At the LDA level, Ti2Os in P-3m1 (remark: doubtful) shows a volume of 14.5 Å³ per atom.
At the AM05 level, rutile GeO2 in P4_2/mnm (uniaxial [001] strain of -2%) shows a strain-induced change in total energy of 5.265 meV atom⁻¹ and a uniaxial stress σ (positive in tension) of -8.941 GPa.
At the HSE06 level, Sc2ZrS4 in Cmmm shows a theoretical E_gap of 0.00 eV.
According to HSE06, In3BAsSb3 in R3m has a DOS within ~0.2 eV of E_F of 0.043 states/eV per atom.
According to MACE-MPA-0 (machine-learned potential), MgCu2GeTe4 in I-42m (biaxially strained by +3% in the (001) plane) (remark: without LO-TO splitting) has a maximum zone-center phonon frequency (no LO-TO splitting) of 212 1/cm.
At the PBEsol level, TiMo7 in Im-3m shows a theoretical E_gap of 0.00 eV.
According to PBEsol+D3(BJ), SrLa2Cu in P4mm has a formation energy from the elements of 0.06 eV/atom.
At the PBEsol level, Zr3AuAl3Si2 in P-62m (remark: doubtful) shows a ρ(300 K) of 172.5 μΩ cm.
According to WC, Zn6TiO8 in Fm-3m (uniaxial [111] strain of -0.75%) has a strain-induced change in total energy of 0.294 meV atom⁻¹ and a uniaxial stress σ (positive in tension) of -1.248 GPa.
At the PBEsol level, ordered In0.5Ga0.5AsO4 in P-1 shows a theoretical E_g (direct) of 0.780 eV.
At the HSE06 level, TiPtSi in F-43m (biaxially strained by +3% in the (110) plane) shows a theoretical E_gap of 1.31 eV.
According to Stillinger-Weber (force field), zincblende GaN (biaxially strained by -0.8% in the (001) plane) has a strain-induced change in total energy of 1.514 meV atom⁻¹ and a mean in-plane stress (negative in compression) of -2.654 GPa.
At the LDA level, Mg3SSe2 in Immm shows a theoretical E_gap of 1.92 eV.
At the PBEsol level, LaPtAl3 in I4mm shows a lowest optical phonon frequency at Γ (imaginary shown as negative) of 76.79 1/cm, a phonon contribution to the basal-plane electrical resistivity at 300 K of 25.89 μΩ cm, a c-axis electron-phonon resistivity at 300 K of 34.82 μΩ cm, an electron-phonon coupling constant λ of 0.458 and an electron mean free path λ (300 K) of 6.178 nm.
At the HSE06 level, Sn3Ge2Pb in I-4m2 (remark: without LO-TO splitting) shows a maximum zone-center phonon frequency (no LO-TO splitting) of 221 1/cm.
According to BEEF-vdW, SrCu2 in P6/mmm has a DOS within ~0.2 eV of E_F of 0.373 states/eV per atom, an avg. Fermi velocity v_F of 7.085 10⁵ m/s, a polycrystalline shear modulus in the Voigt-Reuss-Hill approximation of 20.98 GPa, a Hill Young's modulus E_H of 53.63 GPa, an elastic tensor component C11 of 73.89 GPa and an elastic tensor component C12 of 32.01 GPa.
According to PET-MAD-S 1.6 (machine-learned potential), Pb2CdSn2S5 in R-3m (remark: without LO-TO splitting) has a maximum zone-center phonon frequency (no LO-TO splitting) of 252 1/cm.
According to r2SCAN, Sr3Sc2O6 in I4/mmm (-2.4% biaxial strain in the (001) plane) has a perpendicular strain ε_⊥ along the (001) normal of 1.791 %.
In the lab, AlN (P63mc) shows a band gap of 6.2 eV (wurtzite, 300 K, direct). According to SCAN+rVV10, wurtzite AlN in P63mc has a theoretical E_g (direct) of 4.933 eV.
At the MS2 level, beta-MoGe2 shows a DOS within ~0.2 eV of E_F of 0.160 states/eV per atom and an avg. Fermi velocity v_F of 4.095 10⁵ m/s.
At the HSE06 level, Sr2GeO4 in I4/mmm (+2% biaxial strain in the (001) plane) shows a theoretical E_gap of 4.39 eV.
At the PBEsol level, TaNb2C3 in P4/nmm shows a DOS within ~0.4 eV of E_F of 0.338 states/eV per atom, a polycrystalline shear modulus in the Voigt-Reuss-Hill approximation of 214.0 GPa, a Hill Young's modulus E_H of 527.4 GPa, an elastic tensor component C11 of 605.2 GPa, an elastic tensor component C12 of 260.6 GPa and an elastic tensor component C13 of 128.4 GPa.
At the r2SCAN level, NbTiMo2 in F-43m (on the lattice of NbWMo2) shows an electron-phonon coupling constant λ of 0.661 and an electron mean free path λ (300 K) of 4.337 nm.
At the optPBE-vdW level, ordered Ta0.75Nb0.25AsO in P1 shows a volume of 16.1 Å³ per atom.